{"compound": "Al replacing the dangling-bond Ge (backed by two Ge and one O) near GeO2 on Ge(001)", "system": "0.8 Å deep in Ge, measured from interface 1", "method": "r2SCAN meta-GGA", "remark": "one site in one model; one charge is only metastable; the defect moves or rebonds away from this site; the same calculation in HSE06 missed its lab check", "Et − Ev (-1/-2), Ge [eV]": -0.93}